At the r²SCAN+rVV10 level, tetragonal Fr2VOF5 [No. 107] (remark: doubtful) shows a hole mass (harmonic mean over directions) of 5.435 m_e.

According to DFT (r2SCAN), MgHgS2 [R-3m] has a hole mass (harmonic mean over directions) of 1.055 m_e.

According to hybrid DFT (HSE06), Fr2Sb3 [Fmmm] has a hole mass (harmonic mean over directions) of 0.493 m_e.

At the LAK level, monoclinic Y4SeS3Te2 [No. 5] shows a hole mass (harmonic mean over directions) of 0.491 m_e.

At the rVV10 level, a freestanding sheet of rhombohedral MgS2C2O6F6 [No. 148] (2-layer stack) (remark: doubtful) shows a hole mass (harmonic mean over directions) of 5.364 m_e.

According to MS-B86bl, orthorhombic InAl4As3Sb2 [No. 44] has a hole mass (harmonic mean over directions) of 0.216 m_e.

At the r²SCAN+D3(BJ) level, monoclinic Bi7SbS12 [No. 6] shows a hole mass (harmonic mean over directions) of 2.759 m_e and an energy of mixing from Sb2S3 and Bi2S3 in the Pnma structure of 1.556 meV/atom.

At the DFT (PBEsol) level, delafossite silver indium oxide [No. 166] (remark: doubtful: the gap is so narrow that the bands may be inverted) shows a hole mass (harmonic mean over directions) of 0.751 m_e.

According to MVS, rhombohedral KNbO3 [R3m] (remark: doubtful) has a hole mass (harmonic mean over directions) of 1.667 m_e.

At the DFT (PBEsol) level, HfZr3Ni4Ga2Sb2 [C2] (remark: doubtful: two programs disagree under PBEsol) shows a hole mass (harmonic mean over directions) of 0.977 m_e.

According to r²SCAN+rVV10, tetragonal Nb4Ir4Ga2BiSb [No. 82] has a hole mass (harmonic mean over directions) of 0.454 m_e and an energy of mixing from Nb2Ir2GaBi and Nb2Ir2GaSb in the I-42d structure of 1.525 meV/atom.

According to BEEF-vdW, tetragonal Hg2GeSiP4 [No. 82] has a hole mass (harmonic mean over directions) of 0.112 m_e.

At the BEEF-vdW level, monoclinic Ag2HgSiOSe3 [No. 8] shows a hole mass (harmonic mean over directions) of 0.599 m_e.

According to MS1, monoclinic Ag2SeS3 [No. 9] has a hole mass (harmonic mean over directions) of 0.944 m_e.

According to DFT-LDA, rhombohedral CdSnCl6 [No. 148] (remark: doubtful) has a hole mass (harmonic mean over directions) of 2.316 m_e.

At the DFT-LDA level, trigonal BaMnP2S8 [No. 147] shows a hole mass (harmonic mean over directions) of 1.099 m_e and a largest spin moment on one atom of 2.726 μB.

At the r²SCAN+D4 level, monoclinic InAl3GaSb5 [No. 8] shows a hole mass (harmonic mean over directions) of 0.163 m_e and a median energy of the optical transitions of 3.686 eV.

At the DFT (PBEsol) level, monoclinic Na2CaBr4 [No. 12] (remark: doubtful) shows a hole mass (harmonic mean over directions) of 2.678 m_e, a longitudinal speed of sound in a polycrystal of 2.860 km/s, a transverse speed of sound in a polycrystal of 1.440 km/s and an elastic Debye temperature of 155.1 K.

At the r²SCAN+D3(BJ) level, a freestanding sheet of monoclinic Sb2STe2 [No. 6] (1L) shows a hole mass (harmonic mean over directions) of 0.507 m_e.

At the SCAN+rVV10 level, At2BrCl5 [Cm] shows a hole mass (harmonic mean over directions) of 1.143 m_e and an energy of mixing from AtCl3 and AtBr3 in the Cmc21 structure of 5.442 meV/atom.

At the DFT (PBEsol) level, monoclinic CdTaNbO6 [No. 8] shows a hole mass (harmonic mean over directions) of 1.149 m_e, a shear modulus (Hill average) of 47.94 GPa, a Young's modulus (Hill average) of 126.2 GPa, a highest zone-centre vibration of the computed cell of 833.6 cm⁻¹, an energy of mixing from CdTa2O6 and CdNb2O6 in the C2/m structure of -0.302 meV/atom and a Poisson's ratio (Hill average) of 0.316.

At the LDA+U level, CuAsO2 [P-1] (remark: doubtful) shows a hole mass (harmonic mean over directions) of 1.034 m_e.

According to DFT-LDA, Pb2Bi2S5 [P-3m1] (remark: doubtful) has a hole mass (harmonic mean over directions) of 0.809 m_e.

According to LAK, monoclinic NaSbSeS [No. 10] (remark: doubtful) has a hole mass (harmonic mean over directions) of 0.847 m_e.